First-principles data

| Compound | System | Method | Remark | Result |
|---|---|---|---|---|
| SiO2 on Si(110) | Si dangling bond (backed by three Si, a centre of the Pb family) near the interface, 0.9 Å into the Si from interface 1, total charge 0, reaction: Si• + NH3 → Si-NH2 + H | RPBE | one path at one site in one model; the bonds that change differ from those named; the released atom ends up bonded, not free; not checked against measurements | energy of the transition state relative to the neutral dangling bond alone and NH3 in the gas 1.26 eV |
| a Ge dangling bond (backed by two Ge and one O) near the interface of SiO2 on Ge(001) | 0.6 Å into the Ge from interface 1, total charge 0, reaction: Ge• + NH3 → Ge-NH2 + H | LC-ωPBE | one path at one site in one model; the bonds that change differ from those named; the released atom ends up bonded, not free; not checked against measurements | energy of the transition state relative to the neutral dangling bond alone and NH3 in the gas 1.82 eV; energy of the final state relative to the neutral dangling bond alone and NH3 in the gas 1.37 eV |